Simulation summary

With scalar-relativistic MP2, we obtain for a single gas-phase pair of neutral B and Xe atoms (collision: head-on, energy: CM frame, electronic state: lowest found) (remark: not checked against measurements) a distance of closest approach (at 3000 eV) of 0.2592 Å.